DFT results

An O atom (bonded to 1 In, 1 Ga and 2 Zn; 2.91 Å from the defect) at interstitial H (charge -1; as H on metal; nearest metals Zn at 1.6 Å, Zn at 1.8 Å, Ga at 3.0 Å, Zn at 3.4 Å and Zn at 3.4 Å) in amorphous InGaZnO4 (cooled at 3 K/ps) was studied in r2SCAN (remark: such values missed their lab check; a learned potential made the glass; usually not the lowest form at this charge; includes a lasting rearrangement of the glass), where its quadrupole coupling C_Q of ¹⁷O equals -2.75 MHz and its field-gradient asymmetry η equals 0.71.
An O atom (bonded to 1 In, 1 Ga and 1 Zn; to 2 In and 1 Zn without the defect; 2.48 Å from the defect) at an O vacancy holding one H (charge -1; as H on metal; the missing O was bonded to 1 In and 2 Ga; nearest metals Ga at 1.8 Å, In at 2.1 Å, Ga at 2.7 Å, In at 3.2 Å and Zn at 3.3 Å) in non-crystalline In–Ga–Zn oxide with [In]:[Ga]:[Zn] = 2:1:1 was studied in r2SCAN (remark: such values missed their lab check; a learned potential made the glass; it may ionize in a larger cell; metals trap two of the electrons, and in HSE06 such forms are almost never as stable as charge +1; includes a lasting rearrangement of the glass), where its quadrupole coupling C_Q of ¹⁷O equals -3.40 MHz and its field-gradient asymmetry η equals 0.61.
Within r2SCAN, an O atom (bonded to 3 In at 2.01 to 2.09 Å) in In2O3 in the amorphous phase (defect-free, melt-quenched sample 3) (remark: such values missed their lab check; a learned potential made the glass) is found to have a quadrupole coupling C_Q of ¹⁷O of 4.79 MHz and a field-gradient asymmetry η of 0.24.
Within LAK on r2SCAN geometries, an O atom (bonded to 1 In and 2 Ga; 3.90 Å from the defect) at interstitial H (charge -1; as a hydroxyl; nearest metals Ga at 2.5 Å, In at 2.6 Å, Ga at 2.7 Å, Ga at 3.0 Å and Ga at 3.1 Å) in amorphous InGaO_x (In/Ga = 1/5) (remark: such values missed their lab check; a learned potential made the glass; metals trap two of the electrons, and in HSE06 such forms are almost never as stable as charge +1) is found to have a quadrupole coupling C_Q of ¹⁷O of 5.03 MHz.
An O atom (bonded to 1 In and 2 Ga; to 2 In and 2 Ga without the defect; 2.32 Å from the defect) at an O vacancy holding one H (charge -1; as H on metal; the missing O was bonded to 2 In and 1 Ga; nearest metals Ga at 1.8 Å, In at 2.2 Å, In at 2.2 Å, Ga at 3.4 Å and In at 3.5 Å) in non-crystalline In–Ga–Zn oxide with [In]:[Ga]:[Zn] = 2:3:1 was studied in HSE06 on r2SCAN geometries (remark: such values missed their lab check; a learned potential made the glass; it may ionize in a larger cell; metals trap two of the electrons, and in HSE06 such forms are almost never as stable as charge +1; includes a lasting rearrangement of the glass), where its quadrupole coupling C_Q of ¹⁷O equals 3.76 MHz.
Within HSE06 on r2SCAN geometries, an O atom (of a hydroxyl; neighbours Ga at 1.95 Å (which has 4 O), Zn at 1.96 Å (4 O), In at 2.43 Å (5 O); H at 1.082 Å; 1.08 Å from the defect) at interstitial H (charge -1; as a hydroxyl; nearest metals Zn at 2.4 Å, Ga at 2.5 Å, In at 2.6 Å, In at 2.7 Å and In at 2.8 Å) in non-crystalline In–Ga–Zn oxide with [In]:[Ga]:[Zn] = 5:1:3 (remark: such values missed their lab check; a learned potential made the glass; metals trap two of the electrons, and in HSE06 such forms are almost never as stable as charge +1; the sign means little, as η is near 1) is found to have a quadrupole coupling C_Q of ¹⁷O of 1.78 MHz and a field-gradient asymmetry η of 0.67.
An O atom (bonded to 2 In and 1 Ga; 1.73 Å from the defect) at interstitial H (charge +1; as a hydroxyl; nearest metals Ga at 2.2 Å, Ga at 2.5 Å, Ga at 2.7 Å, In at 2.8 Å and Ga at 3.3 Å) in non-crystalline In–Ga–Zn oxide with [In]:[Ga]:[Zn] = 2:2:1 was studied in r2SCAN (remark: such values missed their lab check; a learned potential made the glass), where its quadrupole coupling C_Q of ¹⁷O equals 3.63 MHz and its field-gradient asymmetry η equals 0.56.
Within r2SCAN, an O atom (bonded to 2 In, 1 Ga and 1 Zn; 3.04 Å from the defect) at interstitial H (charge -1; as H on metal; nearest metals Zn at 1.6 Å, Ga at 1.8 Å, In at 3.0 Å, Zn at 3.5 Å and In at 3.5 Å) in non-crystalline In–Ga–Zn oxide with [In]:[Ga]:[Zn] = 2:1:2 (remark: such values missed their lab check; a learned potential made the glass; usually not the lowest form at this charge; includes a lasting rearrangement of the glass) is found to have a quadrupole coupling C_Q of ¹⁷O of 3.25 MHz and a field-gradient asymmetry η of 0.34.
An O atom (of a hydroxyl; neighbours Ga at 1.89 Å (which has 5 O), Zn at 1.93 Å (4 O); H at 0.995 Å; 0.99 Å from the defect) at interstitial H (charge +1; as a hydroxyl; nearest metals Ga at 2.3 Å, Zn at 2.4 Å, Ga at 2.8 Å, In at 3.1 Å and Zn at 3.2 Å) in non-crystalline In–Ga–Zn oxide with [In]:[Ga]:[Zn] = 4:2:3 was studied in r2SCAN (remark: such values missed their lab check; a learned potential made the glass; the sign means little, as η is near 1), where its quadrupole coupling C_Q of ¹⁷O equals -5.02 MHz and its field-gradient asymmetry η equals 0.89.
Within HSE06 on r2SCAN geometries, an O atom (bonded to 1 In and 3 Zn; 3.09 Å from the defect) at an O vacancy holding two H (charge +2; as one H on metal and a hydroxyl; the missing O was bonded to 2 In and 2 Zn; nearest metals In at 2.0 Å, Zn at 2.5 Å, In at 2.8 Å, Zn at 3.1 Å and Zn at 3.5 Å) in non-crystalline In–Ga–Zn oxide with [In]:[Ga]:[Zn] = 1:1:2 (remark: such values missed their lab check; a learned potential made the glass) is found to have a quadrupole coupling C_Q of ¹⁷O of -3.40 MHz.
Within r2SCAN with semicore states, an O atom (bonded to 2 In and 2 Ga at 1.86 to 2.52 Å) in non-crystalline In–Ga–Zn oxide with [In]:[Ga]:[Zn] = 3:1:2 (defect-free, melt-quenched sample 3) (remark: such values missed their lab check; a learned potential made the glass) is found to have a quadrupole coupling C_Q of ¹⁷O of 3.73 MHz.
Within r2SCAN, an O atom (bonded to 4 Ga; to 3 Ga without the defect; 3.33 Å from the defect) at interstitial H (charge -1; as a hydroxyl; nearest metals Ga at 2.4 Å, Ga at 2.4 Å, Ga at 2.4 Å, Ga at 2.5 Å and Ga at 2.8 Å) in non-crystalline In–Ga–Zn oxide with [In]:[Ga]:[Zn] = 1:4:1 (remark: such values missed their lab check; a learned potential made the glass; it may ionize in a larger cell; metals trap two of the electrons, and in HSE06 such forms are almost never as stable as charge +1) is found to have a quadrupole coupling C_Q of ¹⁷O of 3.92 MHz and a field-gradient asymmetry η of 0.46.
An O atom (bonded to 2 Ga and 1 Zn at 1.84 to 1.94 Å) in non-crystalline In–Ga–Zn oxide with [In]:[Ga]:[Zn] = 1:3:6 (defect-free, melt-quenched sample 3) was studied in HSE06 on r2SCAN geometries (remark: such values missed their lab check; a learned potential made the glass), where its quadrupole coupling C_Q of ¹⁷O equals 5.79 MHz.
Within r2SCAN, an O atom (of a hydroxyl; neighbours In at 2.15 Å (which has 5 O), In at 2.19 Å (5 O); H at 0.982 Å; 0.98 Å from the defect) at interstitial H (charge -1; as a hydroxyl; nearest metals In at 2.7 Å, In at 2.7 Å, In at 2.7 Å, Ga at 2.8 Å and In at 3.2 Å) in amorphous InGaO_x (In/Ga = 3/1) (remark: such values missed their lab check; a learned potential made the glass; metals trap two of the electrons, and in HSE06 such forms are almost never as stable as charge +1; includes a lasting rearrangement of the glass) is found to have a quadrupole coupling C_Q of ¹⁷O of -5.77 MHz and a field-gradient asymmetry η of 0.27.
An O atom (bonded to 3 In at 2.03 to 2.13 Å) in non-crystalline In–Ga–Zn oxide with [In]:[Ga]:[Zn] = 4:1:1 (defect-free, melt-quenched sample 3) was studied in r2SCAN with semicore states (remark: such values missed their lab check; a learned potential made the glass), where its quadrupole coupling C_Q of ¹⁷O equals 5.82 MHz.
An O atom (bonded to 1 In, 1 Ga and 2 Zn; 3.70 Å from the defect) at an O vacancy holding two H (charge +2; as one H on metal and a hydroxyl; the missing O was bonded to 1 In and 3 Zn; nearest metals Zn at 1.7 Å, Zn at 2.2 Å, Zn at 2.2 Å, In at 2.5 Å and Zn at 3.0 Å) in non-crystalline In–Ga–Zn oxide with [In]:[Ga]:[Zn] = 2:1:3 was studied in HSE06 on r2SCAN geometries (remark: such values missed their lab check; a learned potential made the glass), where its quadrupole coupling C_Q of ¹⁷O equals -3.24 MHz.